DFT results

PBEsol predicts that a sheet of MgI2 (magnesium iodide) (uniaxial strain of -0.8% in the sheet plane, transverse to the shortest primitive vector) has a lowest zone-center optical phonon frequency (negative if imaginary) of 62.60 cm⁻¹.